First-principles data

Crystal  Symmetry  System  Method  Remark  Result
K2MgGeO4  I-4  -  r²SCAN  -  average high-frequency dielectric constant 2.660; isotropically averaged refractive index n(λ → ∞) 1.631; optical birefringence (extraordinary minus ordinary) -0.011
Mg2ZnCdSe4  Cm  +3% biaxial strain in the (010) plane, other dimensions held  GGA-PBEsol  doubtful  average high-frequency dielectric constant 6.059; isotropically averaged refractive index n(λ → ∞) 2.462